Computed values

The reaction O-H* + GaMe3 → O-GaMe2* + CH4 (first ligand exchange) on hydroxylated bixbyite In2O3(111) with 3.4 bridging OH/nm² (surface cell area 1.78 nm²) was studied in transition-state theory on ωB97M-V//r²SCAN+rVV10 (remark: r2SCAN+rVV10 missed its lab check on barriers; a higher saddle may lie on the way), where its log10[k(100 °C)/s⁻¹], starting from the adsorbed state equals -1.6, its log10[k(200 °C)/s⁻¹], starting from the adsorbed state equals 1.5, its log10[k(300 °C)/s⁻¹], starting from the adsorbed state equals 3.5 and its log10[k(400 °C)/s⁻¹], starting from the adsorbed state equals 4.9.
Fe migration by the vacancy mechanism in TiSi2 in Cmcm (on Ti's site, paired with a vacancy of Ti, axes a < c < b, rich limits set by the pure elements or spontaneous vacancies, ignoring other compounds) was studied in optB86b-vdW on r²SCAN geometries (remark: the same calculation in r2SCAN missed its lab check; an upper bound; diffusion in real samples may be far faster), where its Q with thermal equilibrium vacancies (Ti-rich limit) equals 6.48 eV and its Q with thermal equilibrium vacancies (Si-rich limit) equals 4.79 eV.